First-principles data

crystal & system & functional & shortest interfacial F-W bond, adsorbate F to substrate W [Å] \\
\hline
atomic F adsorbed on W(110), with half a layer of O in threefold hollows (2×1) & coverage 0.88 per nm² & RPBE & 2.11 \\